Calculated properties

Formula	System	Theory	Remark	Result
the aqueous cleavage of the Si-N bond of Si(NHSiH3)2F-NHSiH3 (a cluster model of silicon nitride) by water (helped by NH4⁺)	3 further explicit waters, etchant at 1 mol/L, associative path	LC-ωPBE-D3(BJ)/SMD//B3LYP-D4	this method missed its lab check	Gibbs energy of the fifth intermediate relative to the separated reactants (adduct, 25 °C) 18.0 kJ/mol; Gibbs energy of the fourth transition state relative to the separated reactants (Si-N breaks, 25 °C) 28.6 kJ/mol; Gibbs energy of the product complex relative to the separated reactants (25 °C) -10.7 kJ/mol
Ge–O bond cleavage in GeF3-OGe(OH)3 (a cluster model of GeO2) by H2O2 in aqueous solution with the reagent's O–O bond left intact	microsolvated by 3 extra waters, 1 mol/L etchant, associative route	r2SCAN-D4/SMD//B3LYP-D4	this method missed its lab check	Gibbs energy of the fifth intermediate relative to the separated reactants (adduct, 25 °C) -20.8 kJ/mol; Gibbs energy of the sixth transition state relative to the separated reactants (Ge-O breaks, 25 °C) -10.3 kJ/mol; Gibbs energy of the product complex relative to the separated reactants (25 °C) -34.6 kJ/mol
combined attack of HF(aq) and H3O⁺(aq) that cleaves the Si–N bond in silicon nitride modeled as the cluster Si(NH2)F2-NH2	associative reaction path, 1 M etchant as a preformed complex, 3 added explicit waters	ωB97M-V/SMD//B3LYP-D4	this method missed its lab check	Gibbs energy of the fifth intermediate relative to the separated reactants (adduct, 25 °C) -126.5 kJ/mol; Gibbs energy of the fifth transition state relative to the separated reactants (Si-N breaks, 25 °C) -66.6 kJ/mol; Gibbs energy of the product complex relative to the separated reactants (25 °C) -148.2 kJ/mol